Simulation summary

tetragonal Ir2CoPt (space group P4mm), (110) facet, t_film = 7.6 Å
functional: PBEsol
mean distance to the nearest neighbour: 2.534 Å
distance between the film's outermost nuclei: 5.683 Å
shortest distance between two atoms: 2.478 Å

rhombohedral KAcSeTe (space group R3m)
functional: r2SCAN
electron effective mass: 0.53 electron masses